Simulation summary

| Crystal | System | Method | Remark | Removal energy (at the easiest site found, with any ligands taken from the surface) [eV] |
|---|---|---|---|---|
| rearranged amorphous SiO2 with free OH groups after adsorption of 4.1 HCl/nm² | removal of one surface atom as H2O(g), cell area 1.45 nm² | HSE06//r2SCAN+rVV10 | not checked against measurements; a rebuilt layer, which a real surface needn't reach; an upper bound; one patch of a glass that a learned potential made | 0.33 |
| GaAs(110) slab with 4.4 HBr per nm² adsorbed on its originally bare surface | removal of one surface atom as GaBr(g), cell area 1.35 nm² | r2SCAN+rVV10 | not checked against measurements; an upper bound | 3.67 |
| reconstructed, F-bearing fluorinated monoclinic HfO2(-111) surface with 0.8 HF adsorbed per nm² | removal of one surface atom as HfF4(g), cell area 1.31 nm² | HSE06//r2SCAN+rVV10 | not checked against measurements; a rebuilt layer, which a real surface needn't reach; an upper bound | 1.85 |
| 7.5 I/nm² adsorbed on the initially bare 4H-SiC (11-20) surface | removal of one surface atom as CI4(g), cell area 1.07 nm² | RPBE//r2SCAN+rVV10 | not checked against measurements; an upper bound | 2.28 |
| Si(111), with one H on each top Si atom, after adsorbing 3.5 H per nm² | removal of one surface atom as SiH2(g), 1.15 nm² cell | RPBE//r2SCAN+rVV10 | not checked against measurements; a rebuilt layer, which a real surface needn't reach; an upper bound | 2.46 |
| initially bare Si-Co-Si-trilayer-terminated CoSi2(111) after adsorption of 8.2 I per nm² | removal of one surface atom as CoI3(g), cell area 1.10 nm² | r2SCAN+rVV10 | not checked against measurements; an upper bound | 4.84 |
| rearranged form of bare C54-TiSi2(001), after adsorbing 7.7 F per nm² | removal of one surface atom as SiF4(g), 1.57 nm² cell | rev-vdW-DF2//r2SCAN+rVV10 | not checked against measurements; a rebuilt layer, which a real surface needn't reach; an upper bound | 0.53 |
| amorphous Si2N2O functionalized with 1.7 NH2, 3.4 OH and 3.4 NH nm⁻², plus 5.1 adsorbed HF nm⁻² | removal of one surface atom as SiF4(g), cell area 1.18 nm² | rev-vdW-DF2//r2SCAN+rVV10 | not checked against measurements; a rebuilt layer, which a real surface needn't reach; an upper bound; one patch of a glass that a learned potential made; the starting surface has a lower form | 4.56 |
| initially clean Nb(110) after adsorption of 6.5 O atoms per nm² | removal of one surface atom as Nb(g), cell area 0.92 nm² | rev-vdW-DF2//r2SCAN+rVV10 | not checked against measurements; an upper bound | 7.97 |
| rearranged form of amorphous Si3N4 with F and NH, after adsorbing 5.2 HF per nm² | removal of one surface atom as NH3(g), 1.16 nm² cell | rev-vdW-DF2//r2SCAN+rVV10 | not checked against measurements; a rebuilt layer, which a real surface needn't reach; an upper bound; one patch of a glass that a learned potential made | 1.16 |
| pristine p(2×2)-reconstructed Si0.5Ge0.5(100) slab with tilted dimers after H adsorption at 13.1 per nm² | removal of one surface atom as GeH4(g), cell area 1.23 nm² | r2SCAN+rVV10 | not checked against measurements; a rebuilt layer, which a real surface needn't reach; an upper bound; one random arrangement of the alloy | 0.75 |
| GaN(0001) with a mixed termination of 75% Ga–OH and 25% Ga–H2O, after Cl replaces 8.6 × 10¹⁴ OH per cm² | removal of one surface atom as GaCl3(g), cell area 1.05 nm² | RPBE//r2SCAN+rVV10 | not checked against measurements; a rebuilt layer, which a real surface needn't reach; an upper bound; the polar slab has an unscreened field; the starting surface has a lower form | 1.56 |
| hydroxylated α-Al2O3(1-102), with 4.1 terminal OH and 4.1 bridging OH per nm², after replacing 5.8 OH per nm² by Cl | removal of one surface atom as AlCl3(g), 1.22 nm² cell | rev-vdW-DF2//r2SCAN+rVV10 | not checked against measurements; a rebuilt layer, which a real surface needn't reach; an upper bound; the starting surface has a lower form | 3.71 |
| W(110)-(2×1)-O (0.5 ML O in threefold hollows) | removal of one surface atom as W(g), cell area 1.13 nm² | RPBE//r2SCAN+rVV10 | not checked against measurements; an upper bound | 8.73 |
| initially clean Co(0001) after adsorption of 4.8 H atoms per nm² | removal of one surface atom as Co(g), cell area 0.63 nm² | rev-vdW-DF2//r2SCAN+rVV10 | not checked against measurements; an upper bound | 6.56 |
| Cu2O(111) slab with 4.8 HBr per nm² adsorbed on its originally bare surface | removal of one surface atom as CuBr(g), cell area 1.24 nm² | HSE06//r2SCAN+rVV10 | not checked against measurements; a rebuilt layer, which a real surface needn't reach; an upper bound | 2.11 |